When TaWS4 (Pmmn, #59) is calculated with MS-PBEl, the calculated band gap is 0.0 eV.